1. H/Si(110) surface, H-covered everywhere but the reaction site, reaction GeH3* + H* → GeH2* + H2(g) (elimination from an adsorbed fragment; the group's H leaves with the other site's H) at two bonded surface atoms (Si-GeH3 and Si-H), 1.25 nm² surface cell: transition-state theory on r2SCAN+rVV10 (remark: not checked against measurements; may be too high, as the path was followed without spin) log10 of the rate constant of crossing the barrier in s⁻¹ (400 °C) -4.6, log10 of the rate constant of crossing the barrier in s⁻¹ (600 °C) -0.5, log10 of the rate constant of crossing the barrier in s⁻¹ (800 °C) 2.0, log10 of the rate constant of crossing the barrier in s⁻¹ (1000 °C) 3.8
2. otherwise clean Si(001)-2×1 with one Ge atom at the nearest like top-layer site not bonded to the site, reaction GeH3* → GeH2* + H* (decomposition of an adsorbed fragment; the group's H moves to a surface Si atom that is three or more bonds from its site, and its Ge atom bonds to a surface Ge atom that is two bonds from its site) at the two atoms of one dimer (Si-GeH3 and Si-H), 2.36 nm² surface cell: transition-state theory on r2SCAN+rVV10 (remark: this method missed its lab check on barriers; a bare dimer is flat rather than buckled in some state; a lower path may exist; a spin crossing wasn't calculated; a structure isn't fully relaxed) log10 of the rate constant of crossing the barrier in s⁻¹ (400 °C) 8.3, log10 of the rate constant of crossing the barrier in s⁻¹ (600 °C) 9.3, log10 of the rate constant of crossing the barrier in s⁻¹ (800 °C) 9.9, log10 of the rate constant of crossing the barrier in s⁻¹ (1000 °C) 10.4
3. α-cristobalite SiO2(101) with 4.9 single Si-OH groups per nm², reaction O-Si(SiCl3)Cl2* + H2O → O-Si(SiCl3)Cl(OH)* + HCl (co-reactant's ligand exchange; following O-H* + Si2Cl6 → O-Si(SiCl3)Cl2* + HCl; the grafted Si is bonded to one O of the surface; SiCl3 = trichlorosilyl), 1.63 nm² surface cell: transition-state theory on rev-vdW-DF2//r2SCAN+rVV10 (remark: r2SCAN+rVV10 missed its lab check on barriers) log10 of the rate constant of crossing the barrier in s⁻¹ (from the adsorbed state, 300 °C) 7.5, log10 of the rate constant of crossing the barrier in s⁻¹ (from the adsorbed state, 400 °C) 8.2